Calculated properties

* bare Co(0001), surface Co atom (bonded to 9 Co, and to Se of the adsorbate; 0.1 Å above the adsorbate-free surface's top heavy atom; one of 3 alike) beside reacted H2Se (split into Se (on Co) and 2 × H (on Co)), coverage 1.19 per nm²: RPBE ΔSCF on r²SCAN+rVV10 geometries (remark: its lab check passed, but had no case like this; other products may be lower; about the mean of a spin-split line) core-level Co 2p3/2 binding-energy shift (relative to the substrate's own line) -0.12 eV